First-principles data

Task: estimate the PET-OMat-S (machine-learned potential) result for SnC8Si (P1) (P1 order with 60% unlike pairs).
Answer: formation enthalpy 0.77 eV atom⁻¹

Q: What does PBE0@PBE give for Si2GeO6 (C222) (-1.5% biaxial strain in the (100) plane)?
A: The theoretical direct gap E<sub>g</sub>,dir is 7.295 eV.

Q: What does PBEsol give for ordered Ga<sub>0.5</sub>Al<sub>0.5</sub>N (P3m1)?
A: The unit cell dimension a is 3.146 Å, the c lattice constant is 5.097 Å, the crystal density is 4.739 g/cc and the mean nearest-neighbor separation is 1.909 Å.

Task: estimate the SevenNet-0 (machine-learned potential) result for CrBi2SnO6 (R3) (remark: without LO-TO splitting).
Answer: highest phonon wavenumber at q = 0 (without LO–TO splitting) 487 cm^-1

Q: What does GFN1-xTB (tight binding) give for WS<sub>3</sub> (tungsten trisulphide) (P6/mmm) (P = 3 GPa)?
A: The density of states within about 0.4 eV of the Fermi energy is 0.293 states/eV per atom.

Q: What does PBE give for HfZrNbN<sub>3</sub> (Imm2) (ε<sub>biax</sub> = +0.8% in the (001) plane)?
A: The density of states within about 0.2 eV of the Fermi energy is 0.341 states/eV per atom, the strain-induced change in total energy is 2.038 meV/atom and the mean in-plane stress (negative in compression) is 3.877 GPa.

Task: estimate the PBEsol result for RuIr (P4/mmm).
Answer: unit cell dimension a 2.684 Å, c lattice constant 3.803 Å, crystal density 17.78 g/cc, mean nearest-neighbor separation 2.684 Å, min. Ru–1NN distance 2.684 Å and longest Ru bond length in the first coordination shell 2.687 Å

Q: What does LDA give for ordered Ba<sub>0.75</sub>Sr<sub>0.25</sub>Te (Pm-3m) (+2% [110] uniaxial strain, lateral dimensions fixed)?
A: The theoretical band gap E<sub>g</sub> is 1.80 eV.

Task: estimate the PBEsol result for B3N2P (Cm).
Answer: formation enthalpy -0.61 eV atom⁻¹

Task: estimate the PBE+U result for Mn<sub>2</sub>InCrO<sub>5</sub> (P6<sub>3</sub>/mmc).
Answer: formation enthalpy -1.99 eV atom⁻¹

Q: What does r2SCAN+rVV10 give for a 2D sheet of GeSe (germanium monoselenide)?
A: The E<sub>vac</sub> − E<sub>VBM</sub> is 4.36 eV.

Task: estimate the PBEsol result for Ti<sub>2</sub>PtZn (P4/mmm).
Answer: formation enthalpy -0.54 eV atom⁻¹